Simulation summary

- CaMgPb2 in Fm-3m: DFT-PBEsol E_form -0.3 eV atom⁻¹
- ordered Hg0.5Cd0.5I2 in Pban, #50: vdW-DF-cx E_form -0.4 eV atom⁻¹
- CaRhH3 in P63/mmc: DFT (r2SCAN) E_form -0.6 eV atom⁻¹
- CoGe (cobalt monogermanide) in P6/mmm, #191: DFT (r2SCAN) E_form -0.1 eV atom⁻¹
- ZnLi2Ge in P63/mmc, #194: r2SCAN+rVV10 E_form -0.4 eV atom⁻¹
- Si(OH)F3 (trifluorosilanol) in C2221, #20: r2SCAN+rVV10 E_form -2.8 eV atom⁻¹
- Re2Al3Ge in P4mm: DFT-PBE E_form -0.2 eV atom⁻¹
- YAg3Cl6 in R-3, #148: DFT (r2SCAN) E_form -1.4 eV atom⁻¹
- PbAlI5 in I-4: r2SCAN+rVV10 E_form -0.7 eV atom⁻¹
- TaKSe2 in P63/mmc, #194: DFT (r2SCAN) E_form -1.1 eV atom⁻¹
- KInW2O8 (potassium indium tungstate) in P-3m1, #164: DFT (r2SCAN) E_form -2.2 eV atom⁻¹
- ScHgAgI6 in P312, #149: r2SCAN+rVV10 E_form -0.8 eV atom⁻¹
- Cs3P2F12I in R-3c, #167: r2SCAN+rVV10 E_form -2.9 eV atom⁻¹
- zinc-blende ZnS: hybrid DFT (HSE06) E_form -1.0 eV atom⁻¹ [measured: formation enthalpy = -203 kJ/mol (zinc blende, 298 K)]
- YScFe4 in F-43m: DFT-PBE E_form -0.2 eV atom⁻¹
- RbBiF6 (rubidium hexafluorobismuthate) in R-3, #148: DFT (r2SCAN) E_form -2.4 eV atom⁻¹